Cs2CeI5Br (No. 8) was studied in PBEsol+U (remark: doubtful: it includes the strain energy of another functional's geometry), where its E_mix (ref. Cs2CeBr6 and Cs2CeI6, both P-3m1) equals 2.374 meV per atom.
Cs2CeIBr5 (No. 8) was studied in r2SCAN, where its E_mix (ref. Cs2CeBr6 and Cs2CeI6, both P-3m1) equals 4.509 meV per atom.
Within HSE06, Cs2CeI3Br3 (No. 1) (remark: doubtful: this method may have relaxed the cell to another structure than the given one) is found to have an E_mix (ref. Cs2CeBr6 and Cs2CeI6, both P-3m1) of 1.787 meV per atom.